DFT results

Calculations on the reaction O-[C3H9Si]* + ZrCp(NMe2)3 → O-Zr(C5H5)(NMe2)2* + [C3H9Si]NMe2 (ZrCp(NMe2)3 = (cyclopentadienyl)tris(dimethylamido)zirconium) at a full inhibitor layer of (dimethylamino)trimethylsilane (bound by SiMe3(NMe2) + H* → SiC3H9* + C2H7N; 2.5 per nm²), less one molecule per cell, on amorphous HfO2 with 6.7 OH per nm² (1.19 nm² cell) with HSE06-D3(BJ)//r2SCAN+rVV10 (remark: not checked against measurements; from a constrained structure, not a true saddle; one patch of a glass that a learned potential made) yield a transition-state energy referenced to the reactants at infinite separation of 0.60 eV and an energy barrier with respect to the adsorbed state of 1.91 eV.
With rev-vdW-DF2//r2SCAN+rVV10, we obtain for the reaction Ru(acac)2(CO)2 → Ru(acac)(CO)2* + acac* (Ru(acac)2(CO)2 = bis(acetylacetonato)dicarbonylruthenium) on clean TiN (100) facet (1.78 nm² cell) (remark: r2SCAN+rVV10 missed its lab check on barriers; from a constrained structure, not a true saddle) a transition-state energy referenced to the reactants at infinite separation of 0.43 eV.
Calculations on the reaction Si3H8 → Si2H5* + SiH3* on unpassivated, adsorbate-free p(2x2) Si0.5Ge0.5(100) with buckled surface dimers (1.22 nm² cell, gas at 10 Pa) with transition-state theory on rev-vdW-DF2//r2SCAN+rVV10 (remark: this method missed its lab check on sticking probabilities; a lower path may exist; one random arrangement of the alloy; with estimated vibrations) yield a lg(r_net / s⁻¹) per site, competing pathways excluded, T = 150 °C of -0.6, a lg(r_net / s⁻¹) per site, competing pathways excluded, T = 250 °C of -0.8, a lg(r_net / s⁻¹) per site, competing pathways excluded, T = 350 °C of -0.8 and a lg(r_net / s⁻¹) per site, competing pathways excluded, T = 450 °C of -0.9.
Calculations on bis(ethylcyclopentadienyl)ruthenium adsorbed on a full inhibitor layer of acetic acid (bound by AcOH + OH* → C2H3O2* + H2O; 4.1 per nm²) on amorphous MoO3 with 4.1 OH per nm² (a model of molybdenum's native oxide) (1.46 nm² cell) with transition-state theory on HSE06-D3(BJ)//r2SCAN+rVV10 (remark: not checked against measurements; a structure isn't fully relaxed; its electronic state is in doubt; one patch of a glass that a learned potential made; the reference layer relaxed to a lower form; with estimated vibrations) yield an Arrhenius activation energy for molecular desorption (250 °C) of 0.64 eV, a log10[k_des,mol (s⁻¹)] at 150 °C of 10.6, a log10[k_des,mol (s⁻¹)] at 250 °C of 12.1 and a log10[k_des,mol (s⁻¹)] at 350 °C of 13.1.
Calculations on the reaction [C4H9S]* + Hf(NMe2)4 → NMe2* + [C4H9S]Hf(NMe2)3 (Hf(NMe2)4 = tetrakis(dimethylamido)hafnium) at a full inhibitor layer of butanethiol (bound by BuSH + NH2* → C4H9S* + NH3; 3.4 per nm²) on Si(100)-2×1 fully covered by H–Si–Si–NH2 dimers with the same orientation along the row (1.18 nm² cell, gas at 10 Pa) with transition-state theory on r2SCAN+rVV10 (remark: not checked against measurements; with estimated vibrations) yield a lg(r_net / s⁻¹) per site, competing pathways excluded, T = 150 °C of -24.6, a lg(r_net / s⁻¹) per site, competing pathways excluded, T = 250 °C of -20.9 and a lg(r_net / s⁻¹) per site, competing pathways excluded, T = 350 °C of -18.4.
Calculations on HfCl4 adsorbed on a full inhibitor layer of octylphosphonic acid (bound by OctPO3H2 + NH2* → PC8H18O3* + NH3; 4.3 per nm²) on amorphous Si3N4 film surface with NH2 and NH site densities of 4.3 and 4.3 nm⁻², respectively (1.16 nm² cell, gas at 10 Pa) with transition-state theory on optB88-vdW//r2SCAN+rVV10 (remark: not checked against measurements; one patch of a glass that a learned potential made; the slab has a lower form; with estimated vibrations) yield a lg θeq for molecular adsorption at 250 °C, with no reactions considered of -8.0.
With r2SCAN+rVV10, we obtain for the reaction HfCp(NMe2)3 → C11H22HfN3* + H* (by C-H scission, on the surface's metal atoms; HfCp(NMe2)3 = (cyclopentadienyl)tris(dimethylamido)hafnium) on Mo(110) with a (2×1) array of threefold-coordinated O adatoms at a coverage of 0.5 ML (1.12 nm² cell) (remark: other bonds change too) a dTS(C–H) of the bond cleaved in the reaction of 1.53 Å and a minimum possible magnitude of the transition state's imaginary frequency of 621 cm-1.
Calculations on the reaction Mo(CO)3(cht·H)* + H2 → Mo(CO)2(cht·H)(H2)* + CO on amorphous WO3 with 4.1 OH per nm² (a model of tungsten's native oxide), carrying the product of O-H* + Mo(cht)(CO)3 → O-Mo(CO)3(cht·H)* (1.46 nm² cell) with HSE06-D3(BJ)//r2SCAN+rVV10 (remark: not checked against measurements; one patch of a glass that a learned potential made; the precursor's own reaction is doubtful) yield an energy barrier with respect to the adsorbed state of 1.39 eV, a transition-state energy referenced to the reactants at infinite separation of 1.27 eV and a reaction energy from the separated reactants to the separated products of 0.74 eV.
With transition-state theory on HSE06-D3(BJ)//r2SCAN+rVV10, we obtain for (1,3-cyclohexadiene)(methylcyclopentadienyl)iridium adsorbed on a full inhibitor layer of (dimethylamino)trimethylsilane (bound by SiMe3(NMe2) + H* → SiC3H9* + C2H7N; 0.7 per nm²) on amorphous SiO2 with a methylated surface, used as a model of SiOCH, having 2.8 Si-CH3 and 1.4 OH per square nanometer (1.45 nm² cell) (remark: not checked against measurements; one patch of a glass that a learned potential made; the slab may have a lower form; with estimated vibrations) an Arrhenius activation energy for molecular desorption (250 °C) of 0.67 eV, a log10[k_des,mol (s⁻¹)] at 150 °C of 10.2, a log10[k_des,mol (s⁻¹)] at 250 °C of 11.8 and a log10[k_des,mol (s⁻¹)] at 350 °C of 12.8.
Calculations on the reaction [C4H9S]* + CoCp2 → C5H5* + [C4H9S]Co(C5H5) (CoCp2 = bis(cyclopentadienyl)cobalt) at a full inhibitor layer of butanethiol (bound by BuSH → C4H9S* + ½ H2; 6.1 per nm²), less one molecule per cell, on bare Co(0001) (1.47 nm² cell) with optB88-vdW//r2SCAN+rVV10 (remark: not checked against measurements; a structure isn't fully relaxed; an inhibitor lifts off the surface, over an unknown barrier; from a constrained structure, not a true saddle; its electronic state is in doubt) yield a transition-state energy referenced to the reactants at infinite separation of 1.93 eV and an energy barrier with respect to the adsorbed state of 2.61 eV.
Calculations on the reaction [C6H5N]H* + HfCp(OMe)3 → [C6H5N]Hf(C5H5)(OMe)2* + MeOH (HfCp(OMe)3 = (cyclopentadienyl)trimethoxohafnium) at a full inhibitor layer of aniline (bound by aniline → C6H6N* + ½ H2; 2.7 per nm²) on clean W(110) (1.48 nm² cell) with rev-vdW-DF2//r2SCAN+rVV10 (remark: not checked against measurements) yield a transition-state energy referenced to the reactants at infinite separation of 0.33 eV, an energy barrier with respect to the adsorbed state of 1.08 eV, a reaction energy to the adsorbed products, relative to the separated reactants of 0.13 eV and a reaction energy from the separated reactants to the separated products of 0.49 eV.
Calculations on the initial uptake of dicarbonyl(cyclopentadienyl)(ethyl)ruthenium with no inhibitor on bare Cu(111) versus methylated amorphous SiO2 (a model of SiOCH), with 2.8 Si-CH3 and 1.4 OH per nm² (precursor at 10 Pa) with transition-state theory on r2SCAN+rVV10 (no better than guessing on published processes) (remark: this method missed its lab check on sticking probabilities; first steps on ideal surfaces, not a film's selectivity; one patch of a glass that a learned potential made; the limits are for a further step that takes 1 s or no time; the slab may have a lower form; this approach missed its lab check on selectivity; uptake on Cu(111) may be too low) yield a lower bound on the orders of magnitude by which uptake is faster on Cu(111) than on SiOCH at 250 °C of 6.8 and a lower bound on the orders of magnitude by which uptake is faster on Cu(111) than on SiOCH at 350 °C of 5.2.
Calculations on the reaction RuEt(CO)2* + H2 → RuH(CO)2* + C2H6 on Cu2O(100) with 5.6 bridging OH per nm² (a model of copper's native oxide), carrying the product of O-H* + RuCpEt(CO)2 → O-RuEt(CO)2* + CpH (1.43 nm² cell) with optB88-vdW//r2SCAN+rVV10 (remark: not checked against measurements; the precursor's own reaction is doubtful) yield a reaction energy from the separated reactants to the separated products of 0.65 eV and a reaction energy between isolated reactants and isolated products, surface annealed of -0.36 eV.
Calculations on the reaction O-H* + Hf(NMe2)4 → O-Hf(NMe2)3* + HNMe2 (Hf(NMe2)4 = tetrakis(dimethylamido)hafnium) at a full inhibitor layer of butanethiol (bound by BuSH + OH* → C4H9S* + H2O; 3.8 per nm²), less one molecule per cell, on disordered RuO2 layer on Ru(0001), with 3.8 OH per nm² (a model of ruthenium's native oxide) (1.57 nm² cell) with r2SCAN+rVV10 (remark: not checked against measurements; its electronic state is in doubt; one patch of a glass that a learned potential made; the reference layer relaxed to a lower form) yield a reaction energy to the adsorbed products, relative to the separated reactants of -0.98 eV.
Calculations on the reaction Ru(EtCp)2 → C14H17Ru* + H* (by C-H scission; Ru(EtCp)2 = bis(ethylcyclopentadienyl)ruthenium) on clean Cu(100) (1.01 nm² cell) with optB88-vdW//r2SCAN+rVV10 (remark: r2SCAN+rVV10 missed its lab check on barriers) yield a transition-state energy referenced to the reactants at infinite separation of 0.13 eV.
Calculations on the reaction [C4H10O3Si]* + Ru(tmm)(CO)3 → [C4H10O3Si]Ru(tmm)(CO)2* + CO (Ru(tmm)(CO)3 = tricarbonyl(trimethylenemethane)ruthenium) at a full inhibitor layer of butyltrihydroxysilane (bound by Si(nBu)(OH)3 → SiC4H11O3* + ½ H2; 5.1 per nm²), less one molecule per cell, on clean Ru(0001) (1.57 nm² cell) with r2SCAN+rVV10 (remark: the reference layer relaxed to a lower form) yield a qB(reacting O, TS) from Bader charge analysis of -1.45 e, a qB(reacting Ru, TS) from Bader charge analysis of 0.89 e and a qB(reacting C, TS) from Bader charge analysis of 1.12 e.
Calculations on tetrakis(dimethylamido)zirconium adsorbed on a full inhibitor layer of butanethiol (bound by BuSH + OH* → C4H9S* + H2O; 3.0 per nm²) on hydroxylated (-111) surface of monoclinic ZrO2, with 4.5 bridging OH groups per nm² (1.33 nm² cell) with optB88-vdW//r2SCAN+rVV10 (remark: not checked against measurements) yield an energy of molecular adsorption, with negative values meaning bound of -1.16 eV.
Calculations on the reaction [C2H3O2]* + MoO2Cl2 → Cl* + [C2H3O2]MoO2Cl* at a full inhibitor layer of acetic acid (bound by AcOH → C2H3O2* + ½ H2; 5.2 per nm²) on bare TaN(100) (cubic, distorted) (1.54 nm² cell, gas at 10 Pa) with transition-state theory on r2SCAN+rVV10 (remark: not checked against measurements; an unconfirmed saddle; the adsorbed precursor is ionized, so this holds only at about one per cell; the ideal slab's distortion is peculiar to this cell; with estimated vibrations) yield an Arrhenius activation energy at 400 °C, relative to the adsorbed state of 1.04 eV, a log10 of the attempt frequency for reaction from the adsorbed state in s⁻¹ at 400 °C of 10.7, a log10 of the surface reaction rate constant relative to the adsorbed state, k in s⁻¹, T = 400 °C of 2.9 and a log₁₀ of the forward reaction rate per surface site (s⁻¹) at 400 °C, back reaction ignored of -2.2.
Calculations on the reaction Ru(tmm)(CO)3 → C7H5O3Ru* + H* (by C-H scission; Ru(tmm)(CO)3 = tricarbonyl(trimethylenemethane)ruthenium) on clean Ta(110) (1.23 nm² cell) with optB88-vdW//r2SCAN+rVV10 (remark: not checked against measurements) yield a reaction energy to the adsorbed products, relative to the separated reactants of -7.30 eV.
Calculations on the reaction aniline → C6H6N* + H* (by C-H scission) on bare CoSi2(111), ending in a Si-Co-Si trilayer (1.10 nm² cell) with RPBE//r2SCAN+rVV10 (remark: not checked against measurements) yield a ΔEr for forming the adsorbed products from the non-interacting reactants, with the surface annealed of 0.41 eV.
Calculations on the reaction [C4H9S]* + HfCl4 → Cl* + [C4H9S]HfCl3* at a full inhibitor layer of butanethiol (bound by BuSH + OH* → C4H9S* + H2O; 5.5 per nm²) on wurtzite ZnO(0001) surface hydroxylated with 5.6 OH/nm² at bridging sites (1.44 nm² cell) with rev-vdW-DF2//r2SCAN+rVV10 (remark: not checked against measurements; the polar slab has an unscreened field; the top may be a constrained point on the way into the layer; the top of the way in, as none of the reaction's own was located) yield a transition-state energy referenced to the reactants at infinite separation of 2.20 eV.
Calculations on the reaction O-H* + Ru(EtCp)(dmpd) → O-Ru(EtCp)* + Hdmpd (Ru(EtCp)(dmpd) = (2,4-dimethylpentadienyl)(ethylcyclopentadienyl)ruthenium) on amorphous Ta2O5 with 4.7 OH/nm² (1.27 nm² cell, gas at 10 Pa) with transition-state theory on HSE06-D3(BJ)//r2SCAN+rVV10 (remark: r2SCAN+rVV10 missed its lab check on sticking probabilities; a lower path may exist; one patch of a glass that a learned potential made; the product can fall back, so it assumes a further step that takes 1 s; the saddle may be that of another motion; the slab has a lower form) yield a lg(r_net / s⁻¹) per site, competing pathways excluded, T = 250 °C of -2.6, a lg(r_net / s⁻¹) per site, competing pathways excluded, T = 350 °C of -0.8 and a lg(r_net / s⁻¹) per site, competing pathways excluded, T = 450 °C of 0.0.
Calculations on the reaction Hf(NMe2)4 → Hf(NMe2)3* + NMe2* (Hf(NMe2)4 = tetrakis(dimethylamido)hafnium) at a full inhibitor layer of ethanol (bound by EtOH → C2H5O* + H*; 5.1 per nm²) on pristine C54-TiSi2(001) (1.57 nm² cell, gas at 10 Pa) with transition-state theory on r2SCAN+rVV10 (remark: not checked against measurements; from a constrained structure, not a true saddle; the final products' energy is unknown; the inhibitors move aside, over an unknown barrier; the slab has a lower form; with estimated vibrations) yield a lg(r_net / s⁻¹) per site, competing pathways excluded, T = 150 °C of -31.4, a lg(r_net / s⁻¹) per site, competing pathways excluded, T = 250 °C of -26.8 and a lg(r_net / s⁻¹) per site, competing pathways excluded, T = 350 °C of -23.6.
Calculations on the reaction O-[C3H9Si]* + Hf(NMe2)4 → O-Hf(NMe2)3* + [C3H9Si]NMe2 (Hf(NMe2)4 = tetrakis(dimethylamido)hafnium) at a full inhibitor layer of (dimethylamino)trimethylsilane (bound by SiMe3(NMe2) + H* → SiC3H9* + C2H7N; 2.5 per nm²), less one molecule per cell, on amorphous Si2N2O with 1.7 NH2, 3.4 OH and 3.4 NH per nm² (1.18 nm² cell, gas at 10 Pa) with transition-state theory on ωB97M-V//r2SCAN+rVV10 (remark: not checked against measurements; from a constrained structure, not a true saddle; its edge-sharing tetrahedra may be unusually reactive; one patch of a glass that a learned potential made; the slab has a lower form; with estimated vibrations) yield a log10 of the surface reaction rate constant relative to the adsorbed state, k in s⁻¹, T = 250 °C of -14.4.
Calculations on tetrakis(dimethylamido)hafnium adsorbed on a full inhibitor layer of (dimethylamino)trimethylsilane (bound by SiMe3(NMe2) → SiC4H12N* + CH3*; 1.1 per nm²) on bare W-terminated (0001) WC (0.88 nm² cell, gas at 10 Pa) with transition-state theory on optB88-vdW//r2SCAN+rVV10 (remark: not checked against measurements; with estimated vibrations) yield a lg θeq for molecular adsorption at 250 °C, with no reactions considered of -4.4.
Calculations on bis(ethylcyclopentadienyl)ruthenium adsorbed on clean TiC (100) facet (1.21 nm² cell, gas at 10 Pa) with transition-state theory on optB88-vdW//r2SCAN+rVV10 (remark: not checked against measurements) yield a lg θeq for molecular adsorption at 250 °C, with no reactions considered of -4.4.